Computed values

compound  space group  case  theory  remark  electron work function [eV]  experiment
SrSnP  #129  (100) face, 4.3 Å slab  DFT-LDA  -  3.28  -
AgCu2Sn  Pmn21  (100) surface, 8.9 Å film  GGA-PBE  -  4.56  -
PdNiInSb  #31  (100) face, 3.6 Å slab  r2SCAN+rVV10  -  4.40  -
L10 FePt  P4/mmm  (110) surface, 9.5 Å film  GGA-PBEsol  -  4.99  -
KMgBi  -  film with its surfaces parallel to the (100) planes, ca. 7 Å thick, in the ordered crystal's own setting, outermost K sites occupied by Hg  GGA-PBEsol  -  4.38  -
calcium digermanide (CaGe2)  #186  (11-20) face, 6.0 Å slab  GGA-PBE  -  3.48  -
Pd2InAs  #31  (100) face, 7.1 Å slab  GGA-PBEsol  -  4.65  -
Li2Ag5  #12  (100) face, 9.7 Å slab  GGA-PBEsol  -  3.66  -
NaCu4Sb2  #166  (11-20) face, 6.4 Å slab  GGA-PBE  -  3.90  -
Ge3C  #187  (11-20) face, 3.6 Å slab  GGA-PBE  -  4.58  -
NiPt  -  film with its surfaces parallel to the (110) planes, ≈8-Å-thick layer, film plane {100} in the underlying cubic frame, outermost Pt exchanged for Au  GGA-PBE  -  5.13  -
platinum digermanide (PtGe2)  #58  (100) face, 11.6 Å slab  GGA-PBEsol  -  4.80  -
Ti2AuCu  P4mm  (110) surface, 9.0 Å film  WC  -  4.23  -
FeNbTe3  #11  free-standing 2D crystal, 2 ML  DFT-LDA  -  4.94  -
RuRh  #5  (100) face, 5.7 Å slab  DFT-LDA  -  5.12  -
TaW  #65  (010) face, 18.5 Å slab  GGA-PBE  -  4.77  -
SnSi2CGe2  #44  (100) face, 7.7 Å slab  GGA-PBEsol  -  4.73  -
delta-AuSn  #194  (10-10) face, 11.5 Å slab  r2SCAN meta-GGA  -  4.45  -
HfTaNbC3  #44  (010) face, 6.7 Å slab  r2SCAN meta-GGA  -  3.26  -
ScSbSe2Te  #160  free-standing 2D crystal, 3 ML  PBE+D3(BJ)  doubtful  5.98  -
VPtNi  Imm2  (010) surface, 11.0 Å film  GGA-PBE  -  4.55  -
Ru3Ga  #194  (0001) face, 10.8 Å slab  DFT-LDA  -  5.06  -
HfMoSi  #62  (100) face, 3.5 Å slab  GGA-PBEsol  -  3.62  -
Nb4FeSe8  #12  free-standing 2D crystal, 1-layer-thick film  DFT-LDA  -  5.66  -
C40 niobium disilicide  #181  (0001) face, 6.6 Å slab  vdW-DF-C09  -  4.03  NbSi2 (P6222): work function = 4.2 eV
ZrTiVN3  #156  (11-20) face, 4.6 Å slab  GGA-PBE  -  2.96  -
Nb3VC2N2  #187  (11-20) face, 7.3 Å slab  GGA-PBE  -  3.48  -
TiNiGeV  Pmn21  (100) surface, 8.4 Å film  optB86b-vdW  -  4.62  -
MoAl5  #182  (10-10) face, 8.5 Å slab  DFT-LDA  -  4.27  -
TaNbW2Mo2  #38  (010) face, 9.0 Å slab  DFT-LDA  -  4.86  -
TiRu2Cu  #123  (110) face, 4.3 Å slab  GGA-PBEsol  -  4.19  -
rock-salt TiN  Fm-3m  (110) surface, 9.0 Å film  GGA-PBEsol  -  3.15  TiN (Fm-3m): work function = 4.7 eV